{"compound": "triclinic C10H6Br6N2O2", "space_group": "P-1", "method": "rVV10", "calculated min. direct gap [eV]": 2.114}
{"compound": "monoclinic Ta3TiSSe7", "space_group": "Pm", "method": "PBEsol+DMFT", "largest paramagnetic-state d-shell local moment at long times [Bohr magnetons]": 0.220, "instantaneous d-shell moment (maximum over sites) [Bohr magnetons]": 1.516, "m*/m_band": 1.047}